First-principles data

We ran optB88-vdW on Rh3PtAl4 (#123) and found that its average DOS within approximately ±0.2 eV of the Fermi level is 0.310 states/eV per atom.

When the (001) BaAg4Sb2 surface (#136) (11.2 Å thick) is calculated with HSEsol, the average DOS within approximately ±0.2 eV of the Fermi level is 0.202 states/eV per atom.

We ran PBEsol on La substituting for Y in Y2PtCu4Ga3 (P-4m2) (1 in 8) and found that its average DOS within approximately ±0.4 eV of the Fermi level is 0.530 states/eV per atom.

We ran HSE12s on V_F× (6-fold site) in rubidium copper trifluoride (RbCuF3) (#127) (30-atom simulation cell) and found that its average DOS within approximately ±0.4 eV of the Fermi level is 0.254 states/eV per atom.